DFT results

2H-MoTe2 (P63/mmc) with I on 6.25% of the Te sites (1.6×10²¹ cm⁻³), bulk layered crystal, periodic array of neutral dopants, at the undoped r2SCAN+rVV10 lattice, site symmetry 3m by r²SCAN+rVV10 (remark: not checked against measurements; another form is close in energy, and other methods may prefer it) → relative change in lattice parameter per unit dopant concentration 0.55 Å^3, calculated shift in band-gap energy when only the dopants' lattice strain is included 0.025 eV